Calculated properties

Task: estimate the rev-vdW-DF2 result for CF on clean RuAl(110) (not dissociated, surface concentration 1.00E14 cm-2) (remark: the same calculation in r2SCAN+rVV10 missed its lab check; at best metastable, as a reacted form is lower in r2SCAN+rVV10).
Answer: adsorbate binding energy Eb (more negative = stronger binding) -5.23 eV

Q: What does r²SCAN+rVV10 give for butanal adsorbed on amorphous SiO2 with 4.1 F per nm² (not dissociated, surface concentration 0.69E14 cm-2) (remark: not checked against measurements; one small patch, and a learned potential made the glass; the surface is metastable, as it has a lower form; at best metastable, as a reacted form is lower in r2SCAN+rVV10)?
A: The adsorbate binding energy Eb (more negative = stronger binding) is -0.68 eV.

Task: estimate the rev-vdW-DF2//r²SCAN+rVV10 result for MoF₆ on hydroxylated bixbyite Y₂O₃(111) with 3.1 bridging OH per nm² (not dissociated, surface concentration 0.52E14 cm-2) (remark: not checked against measurements; a bond of the surface opens).
Answer: adsorbate binding energy Eb (more negative = stronger binding) -3.40 eV

Q: What does RPBE//rev-vdW-DF2 give for Hhfac adsorbed on Rh(211) (Hhfac: hexafluoroacetylacetone (enol)) (remark: the same calculation in rev-vdW-DF2 missed its lab check)?
A: The adsorption energy ΔE_ads (exothermic negative) is -0.41 eV and the formation energy relative to H₂O(g), CH₄(g), HF(g) and H₂(g) is 10.92 eV.